First-principles data

In2AlN3 (P3m1), -2% biaxial strain in the (0001) plane by DFT-PBE -> energy relative to the unstrained cell 10.64 meV/atom, mean in-plane stress, positive in tension -5.835 GPa
hieratite (K2SiF6), +1% (001) biaxial strain by DFT (LDA) -> energy relative to the unstrained cell 0.557 meV/atom, mean in-plane stress, positive in tension 0.642 GPa
GaAl2N3 (P3m1), +4.5% shear strain between [11-20] and [1-100] by DFT-r2SCAN -> energy relative to the unstrained cell 9.843 meV/atom, shear stress 6.420 GPa
Ga1 S1 (#187), +3% biaxial strain parallel to (0001), zero out-of-plane strain by PBE+D3(BJ) -> energy relative to the unstrained cell 15.01 meV/atom, mean in-plane stress, positive in tension 3.713 GPa
Co1 Ni2 Si6 (#71), +1.5% (001) biaxial strain by PET-OMat-S (machine-learned potential) -> energy relative to the unstrained cell 3.916 meV/atom, mean in-plane stress, positive in tension 3.099 GPa
rutile (TiO2), uniaxial [001] strain of +2.4% by PET-OMAD-S (machine-learned potential) -> energy relative to the unstrained cell 6.376 meV/atom, uniaxial stress, positive in tension 8.255 GPa
Ga3PAs2 (Cm), +2% uniaxial strain along [010] by MACE-MPA-0 (machine-learned potential) -> energy relative to the unstrained cell 2.808 meV/atom, uniaxial stress, positive in tension 1.958 GPa
ZrTi3O8 (P-4m2), +1.5% uniaxial strain along [001] by DFT-PBE -> energy relative to the unstrained cell 0.959 meV/atom, uniaxial stress, positive in tension 1.708 GPa